{"compound": "Ti2MoAl intermetallic", "space_group": "Fm-3m, no. 225", "method": "PBEsol", "mean atomic volume [Å³ per atom]": 16}
{"compound": "strontium manganese indium oxide SrMn4InO7", "space_group": "Cmc21, no. 36", "method": "PBE+U", "formation energy [eV per atom]": -2.1}
{"compound": "ordered HgS0.6Se0.4", "space_group": "R3m, no. 160", "method": "MACE-MPA-0 (machine-learned potential)", "formation energy [eV per atom]": -0.2}
{"compound": "ordered In0.25Ga0.25Al0.5N", "space_group": "P3m1, no. 156", "system": "uniaxial [0001] strain of +2%", "method": "PBE", "remark": "without LO-TO splitting", "ω_max(Γ) [cm⁻¹]": 763}
{"compound": "zirconium niobium molybdenum nitride ZrNb3Mo2N6", "space_group": "P3m1, no. 156", "system": "biaxial ε_∥ = +2.4%, (0001) plane", "method": "PET-OMAD-S (machine-learned potential)", "mean atomic volume [Å³ per atom]": 11}
{"compound": "MoGeSi", "space_group": "Cmcm, no. 63", "system": "biaxial ε_∥ = +2%, (010) plane", "method": "PBE", "remark": "doubtful", "D(E) averaged from about 0.2 eV below to about 0.2 eV above E_F [states/eV per atom]": 0.129}
{"compound": "antifluorite Na2S", "space_group": "Fm-3m", "method": "LDA", "computed electronic band gap [eV]": 2.5}
{"compound": "aluminum niobium oxide AlNbO4", "space_group": "P-4m2, no. 115", "system": "4 GPa", "method": "PBE", "remark": "doubtful", "hole effective mass (harmonic mean over directions) [m_e]": 1.058}
{"compound": "strontium zirconium tin oxide Sr2ZrSnO6", "space_group": "I4/m, no. 87", "method": "SevenNet-0 (machine-learned potential)", "formation energy [eV per atom]": -2.8}
{"compound": "vanadium platinum telluride VPtTe4", "space_group": "P-3m1, no. 164", "method": "PBEsol", "D(E) averaged from about 0.2 eV below to about 0.2 eV above E_F [states/eV per atom]": 0.618, "spin polarization around the Fermi energy [%]": 65.66, "highest spin moment of any atom [μ_B]": 1.675}
{"compound": "TaAl intermetallic", "space_group": "P-6m2, no. 187", "method": "PBEsol", "volumetric mass density [g/cc]": 10.23, "avg. NN distance r_NN [Å]": 2.848, "unit cell dimension a [Å]": 2.911, "unit-cell edge length c [Å]": 4.599, "closest interatomic contact involving aluminum [Å]": 2.848}
{"compound": "Na2H4NiSe2O10", "space_group": "P-1, no. 2", "system": "biaxial ε_∥ = -2%, (100) plane", "method": "MACE-MPA-0 (machine-learned potential)", "mean atomic volume [Å³ per atom]": 11}